DFT results

Cu3In3Ga2P2S6 (Cm, No. 8) by r²SCAN+rVV10 => shear modulus μ 33 GPa, modulus of elasticity 87 GPa
BaGa4 (I4/mmm, No. 139) by r2SCAN => shear modulus μ 36 GPa, modulus of elasticity 89 GPa
Co2Be2Al (P4/mmm) by r2SCAN => shear modulus μ 135 GPa, modulus of elasticity 327 GPa
LaFe2CAs (Cmcm, No. 63) by r2SCAN => shear modulus μ 65 GPa, modulus of elasticity 159 GPa